First-principles data

Formula & Case & Theory & Remark & Result \\
\hline
free pair of neutral beryllium and iodine atoms & lowest electronic state found, interaction energy divided by the bare nuclear Coulomb repulsion & scalar-relativistic r²SCAN & not checked against measurements & interatomic screening function at 0.45 Å separation 0.0960; interatomic screening function at 0.5 Å separation 0.0810; interatomic screening function at 0.6 Å separation 0.0576; interatomic screening function at 0.7 Å separation 0.0410; interatomic screening function at 0.8 Å separation 0.0297; interatomic screening function at 0.9 Å separation 0.0221 \\
free pair of neutral neon and titanium atoms & lowest electronic state found, interaction energy divided by the bare nuclear Coulomb repulsion & scalar-relativistic r²SCAN & not checked against measurements & interatomic screening function at 0.125 Å separation 0.430; interatomic screening function at 0.15 Å separation 0.376; interatomic screening function at 0.2 Å separation 0.289; interatomic screening function at 0.25 Å separation 0.225; interatomic screening function at 0.3 Å separation 0.180; interatomic screening function at 0.35 Å separation 0.149 \\
free pair of neutral palladium and tantalum atoms & lowest electronic state found, interaction energy divided by the bare nuclear Coulomb repulsion & scalar-relativistic r²SCAN & not checked against measurements; lacks spin-orbit coupling, which matters here & interatomic screening function at 1.8 Å separation 1.83e-05; interatomic screening function at 2 Å separation -9.99e-05; interatomic screening function at 2.2 Å separation -0.000147 \\
free pair of neutral chlorine and scandium atoms & lowest electronic state found, interaction energy divided by the bare nuclear Coulomb repulsion & scalar-relativistic r²SCAN & not checked against measurements & interatomic screening function at 1.6 Å separation 0.000878; interatomic screening function at 1.8 Å separation -0.000732; interatomic screening function at 2 Å separation -0.00164 \\
an isolated pair of neutral Mg and Fe atoms & lowest electronic state found, the interaction energy over the bare nuclei's repulsion & scalar-relativistic r²SCAN & not checked against measurements & interatomic screening function at 0.45 Å separation 0.0857; interatomic screening function at 0.5 Å separation 0.0697; interatomic screening function at 0.6 Å separation 0.0482; interatomic screening function at 0.7 Å separation 0.0350; interatomic screening function at 0.8 Å separation 0.0255; interatomic screening function at 0.9 Å separation 0.0180 \\
an isolated pair of neutral H and Hf atoms & lowest electronic state found, the interaction energy over the bare nuclei's repulsion & scalar-relativistic r²SCAN & not checked against measurements & interatomic screening function at 0.07 Å separation 0.534; interatomic screening function at 0.1 Å separation 0.435; interatomic screening function at 0.125 Å separation 0.374; interatomic screening function at 0.15 Å separation 0.323; interatomic screening function at 0.2 Å separation 0.241; interatomic screening function at 0.25 Å separation 0.182 \\
free pair of neutral manganese and zinc atoms & lowest electronic state found, interaction energy divided by the bare nuclear Coulomb repulsion & scalar-relativistic r²SCAN & not checked against measurements & interatomic screening function at 2 Å separation 0.000247; interatomic screening function at 2.2 Å separation 0.000123; interatomic screening function at 2.4 Å separation 5.61e-05; interatomic screening function at 2.6 Å separation 1.85e-06; interatomic screening function at 2.8 Å separation -2.6e-05 \\
free pair of neutral zinc and tungsten atoms & lowest electronic state found, interaction energy divided by the bare nuclear Coulomb repulsion & scalar-relativistic r²SCAN & not checked against measurements; lacks spin-orbit coupling, which matters here & interatomic screening function at 1 Å separation 0.00503; interatomic screening function at 1.1 Å separation 0.00348; interatomic screening function at 1.2 Å separation 0.00242; interatomic screening function at 1.3 Å separation 0.00170; interatomic screening function at 1.4 Å separation 0.00120; interatomic screening function at 1.5 Å separation 0.000848 \\
free pair of neutral hydrogen and silicon atoms & lowest electronic state found, interaction energy divided by the bare nuclear Coulomb repulsion & scalar-relativistic r²SCAN & not checked against measurements & interatomic screening function at 0.05 Å separation 0.729; interatomic screening function at 0.07 Å separation 0.658; interatomic screening function at 0.1 Å separation 0.568; interatomic screening function at 0.125 Å separation 0.503; interatomic screening function at 0.15 Å separation 0.446; interatomic screening function at 0.2 Å separation 0.355 \\
free pair of neutral chlorine and yttrium atoms & lowest electronic state found, interaction energy divided by the bare nuclear Coulomb repulsion & scalar-relativistic r²SCAN & not checked against measurements & interatomic screening function at 1.8 Å separation 1.99e-05; interatomic screening function at 2 Å separation -0.000723; interatomic screening function at 2.2 Å separation -0.00111 \\
free pair of neutral cobalt and bismuth atoms & lowest electronic state found, interaction energy divided by the bare nuclear Coulomb repulsion & scalar-relativistic r²SCAN & not checked against measurements; r2SCAN's free Co atom has a configuration that isn't the lowest in CCSD(T); lacks spin-orbit coupling, which matters here & interatomic screening function at 1.6 Å separation 0.000628; interatomic screening function at 1.8 Å separation 0.000205; interatomic screening function at 2 Å separation -2.14e-06; interatomic screening function at 2.2 Å separation -9.71e-05 \\
free pair of neutral phosphorus and cesium atoms & lowest electronic state found, interaction energy divided by the bare nuclear Coulomb repulsion & scalar-relativistic r²SCAN & not checked against measurements & interatomic screening function at 0.6 Å separation 0.0449; interatomic screening function at 0.7 Å separation 0.0317; interatomic screening function at 0.8 Å separation 0.0231; interatomic screening function at 0.9 Å separation 0.0175; interatomic screening function at 1 Å separation 0.0136; interatomic screening function at 1.1 Å separation 0.0104 \\
free pair of neutral cobalt and rubidium atoms & lowest electronic state found, interaction energy divided by the bare nuclear Coulomb repulsion & scalar-relativistic r²SCAN & not checked against measurements & interatomic screening function at 0.6 Å separation 0.0378; interatomic screening function at 0.7 Å separation 0.0257; interatomic screening function at 0.8 Å separation 0.0167 \\
free pair of neutral chromium and mercury atoms & lowest electronic state found, interaction energy divided by the bare nuclear Coulomb repulsion & scalar-relativistic r²SCAN & not checked against measurements & interatomic screening function at 2.2 Å separation 6.89e-05; interatomic screening function at 2.4 Å separation 4.67e-06; interatomic screening function at 2.6 Å separation -2.35e-05 \\
free pair of neutral lanthanum and gold atoms & lowest electronic state found, interaction energy divided by the bare nuclear Coulomb repulsion & scalar-relativistic r²SCAN & not checked against measurements & interatomic screening function at 0.9 Å separation 0.00768; interatomic screening function at 1 Å separation 0.00528; interatomic screening function at 1.1 Å separation 0.00361 \\
free pair of neutral bromine and barium atoms & lowest electronic state found, interaction energy divided by the bare nuclear Coulomb repulsion & scalar-relativistic r²SCAN & not checked against measurements & interatomic screening function at 0.7 Å separation 0.0236; interatomic screening function at 0.8 Å separation 0.0164; interatomic screening function at 0.9 Å separation 0.0117; interatomic screening function at 1 Å separation 0.00867; interatomic screening function at 1.1 Å separation 0.00653; interatomic screening function at 1.2 Å separation 0.00493 \\